SiHI2 adsorbed on Si-terminated Mo3Si(110) precovered with 5.9 I per nm², in-plane cell area 1.35 nm² by r²SCAN+rVV10//rev-vdW-DF2 (remark: the same calculation in rev-vdW-DF2 missed its lab check on clean surfaces; the layer rearranges into a higher form than its reference, and a lower one may exist; an adsorbed state may be short-lived) => change in E_ads with respect to the pristine surface (positive = less strongly bound) 2.26 eV
CH2OH on Ru(0001) at an initial Cp coverage of 1.3 nm⁻², in-plane cell area 1.59 nm² by RPBE//rev-vdW-DF2 (remark: the same calculation in rev-vdW-DF2 missed its lab check on clean surfaces; the clean surface's cell may differ in width) => change in E_ads with respect to the pristine surface (positive = less strongly bound) 0.11 eV
SiH3SiHSiH3/CO-covered δ-Ni2Si(100) (b < a < c, Ni-terminated, 5.7 CO/nm²), in-plane cell area 1.05 nm² by rev-vdW-DF2 (remark: this method missed its lab check on clean surfaces; the layer rearranges into a higher form than its reference, and a lower one may exist; an adsorbate has partly split; a bond is so stretched that an adsorbate may be little more than its pieces; an adsorbed state may be short-lived) => change in E_ads with respect to the pristine surface (positive = less strongly bound) 2.18 eV
Si2Cl6 adsorbate on Ni/Si-terminated NiSi(111) with a preadsorbed Me-amd density of 1.9 nm⁻², 1.54 nm² cell, Me-amd: N,N'-dimethylacetamidinate by RPBE//rev-vdW-DF2 (remark: the same calculation in rev-vdW-DF2 missed its lab check on clean surfaces; the search may have missed a lower arrangement of the layer; the clean surface's cell may differ in width) => change in E_ads with respect to the pristine surface (positive = less strongly bound) 0.22 eV
MoCl4* on NH-precovered Mo(110), 10.7 NH nm⁻², in-plane cell area 1.12 nm² by optB88-vdW//rev-vdW-DF2 (remark: the same calculation in rev-vdW-DF2 missed its lab check on clean surfaces; an adsorbed state may be short-lived; it may split as it lands) => change in E_ads with respect to the pristine surface (positive = less strongly bound) 2.59 eV
Cu(P(CH3)3)(acac) adsorbed on Al-terminated θ-CuAl2(001) precovered with 15.9 Al per nm², 1.83 nm² cell, acac: acetylacetonate by rev-vdW-DF2 (remark: this method missed its lab check on clean surfaces; an adsorbed state may be short-lived; a bond is so stretched that an adsorbate may be little more than its pieces; the clean surface was searched harder than the layer; it binds differently on the clean surface) => change in E_ads with respect to the pristine surface (positive = less strongly bound) 0.92 eV
N2 adsorbed on Ir(111) precovered with 1.9 (MeCp) per nm², 1.61 nm² cell by rev-vdW-DF2 (remark: this method missed its lab check on clean surfaces; the clean surface's cell may differ in width) => change in E_ads with respect to the pristine surface (positive = less strongly bound) 0.06 eV
SiH2I2 on F-covered, Si-terminated TiSi2(111) (C54 phase, F coverage 15.4 nm⁻²), in-plane cell area 1.36 nm² by optB88-vdW//rev-vdW-DF2 (remark: the same calculation in rev-vdW-DF2 missed its lab check on clean surfaces; the surface itself rearranges; the layer rearranges into a lower form than its reference; a pose with a barely broken bond is lower; an adsorbed state may be short-lived; it may split as it lands; the layer has a lower arrangement that the search missed; may include a further rebuilding of the surface; it binds differently on the clean surface) => change in E_ads with respect to the pristine surface (positive = less strongly bound) -0.06 eV
Ti(N(CH3)2)2Cl2 adsorbed on Al-terminated Al3Ti(110) precovered with 8.6 Cl per nm², 1.4 nm² cell by optB88-vdW//rev-vdW-DF2 (remark: the same calculation in rev-vdW-DF2 missed its lab check on clean surfaces; the surface itself rearranges; may include a further rebuilding of the surface; the layer is metastable; it binds differently on the clean surface) => change in E_ads with respect to the pristine surface (positive = less strongly bound) 1.34 eV
Al(C2H5)3 adsorbed on Al-terminated Al3Ta(110) precovered with 7.2 Cl per nm², in-plane cell area 1.4 nm² by r²SCAN+rVV10//rev-vdW-DF2 (remark: the same calculation in rev-vdW-DF2 missed its lab check on clean surfaces; the surface itself rearranges; the layer rearranges into a lower form than its reference; an adsorbed state may be short-lived; it may split as it lands; may include a further rebuilding of the surface; it binds differently on the clean surface) => change in E_ads with respect to the pristine surface (positive = less strongly bound) 0.71 eV
N_ad on Cp/Rh(111) with a Cp surface density of 1.9 nm⁻², in-plane cell area 1.57 nm² by r²SCAN+rVV10//rev-vdW-DF2 (remark: the same calculation in rev-vdW-DF2 missed its lab check on clean surfaces; the slab's lower magnetic state isn't used; the clean surface's cell may differ in width) => change in E_ads with respect to the pristine surface (positive = less strongly bound) 0.04 eV
Ru(acac)2(CO)2 adsorbed on Al-terminated RuAl(100) precovered with 22.3 Ru per nm², 1.61 nm² cell, acac: acetylacetonate by optB88-vdW//rev-vdW-DF2 (remark: the same calculation in rev-vdW-DF2 missed its lab check on clean surfaces; the program warned about an electronic state; the search may have missed a lower arrangement of the layer; it binds differently on the clean surface) => change in E_ads with respect to the pristine surface (positive = less strongly bound) -0.30 eV
RhF6* on Si-terminated RhSi(011) (MnP prototype, b < a < c) at a preadsorbed I coverage of 7.6 nm⁻², in-plane cell area 1.58 nm² by rev-vdW-DF2 (remark: this method missed its lab check on clean surfaces; the layer rearranges into a higher form than its reference, and a lower one may exist; it may split as it lands) => change in E_ads with respect to the pristine surface (positive = less strongly bound) 1.82 eV
SiH2Cl adsorbate on tetragonal MoSi2(112) (Si termination) precovered with C6H6 at 1.8 nm⁻², in-plane cell area 1.65 nm² by r²SCAN+rVV10//rev-vdW-DF2 (remark: the same calculation in rev-vdW-DF2 missed its lab check on clean surfaces; an adsorbed state may be short-lived; the clean surface's cell may differ in width) => change in E_ads with respect to the pristine surface (positive = less strongly bound) 0.19 eV
WO2Cl2 adsorbed on Si-terminated tetragonal WSi2(112) precovered with 7.2 H per nm², 1.24 nm² cell by r²SCAN+rVV10//rev-vdW-DF2 (remark: the same calculation in rev-vdW-DF2 missed its lab check on clean surfaces; the layer rearranges into a higher form than its reference, and a lower one may exist; it may split as it lands) => change in E_ads with respect to the pristine surface (positive = less strongly bound) 0.19 eV
C2* on Al/Co-terminated CoAl(110) precovered with 6.6 AlCl/nm², in-plane cell area 0.91 nm² by optB88-vdW//rev-vdW-DF2 (remark: the same calculation in rev-vdW-DF2 missed its lab check on clean surfaces; the program warned about an electronic state) => change in E_ads with respect to the pristine surface (positive = less strongly bound) 0.20 eV
AlCl3 on the Al/Rh-terminated (110) surface of RhAl at an initial Cl coverage of 5.9 atoms nm⁻², in-plane cell area 1.01 nm² by r²SCAN+rVV10//rev-vdW-DF2 (remark: the same calculation in rev-vdW-DF2 missed its lab check on clean surfaces; an adsorbed state may be short-lived; it may split as it lands) => change in E_ads with respect to the pristine surface (positive = less strongly bound) 1.00 eV
NbF5 adsorbed on Si-terminated NbSi2(10-12) precovered with 9.8 H per nm², in-plane cell area 1.53 nm² by RPBE//rev-vdW-DF2 (remark: the same calculation in rev-vdW-DF2 missed its lab check on clean surfaces; it may split as it lands; a ligand has nearly left the adsorbed molecule; it binds differently on the clean surface) => change in E_ads with respect to the pristine surface (positive = less strongly bound) -0.64 eV
ScCp2Cl adsorbed on Al/Sc-terminated Al3Sc(111) precovered with 6.9 CH3 per nm², 2.03 nm² cell by optB88-vdW//rev-vdW-DF2 (remark: the same calculation in rev-vdW-DF2 missed its lab check on clean surfaces; it binds differently on the clean surface) => change in E_ads with respect to the pristine surface (positive = less strongly bound) 0.51 eV
Si3H8 on CoSi(100) with mixed Co/Si termination and an iPr-amd precoverage of 1.3 per nm², 1.56 nm² cell, iPr-amd: N,N'-diisopropylacetamidinate by optB88-vdW//rev-vdW-DF2 (remark: the same calculation in rev-vdW-DF2 missed its lab check on clean surfaces; an adsorbate has partly split; an adsorbed state may be short-lived; it may split as it lands; the clean surface's cell may differ in width) => change in E_ads with respect to the pristine surface (positive = less strongly bound) 0.21 eV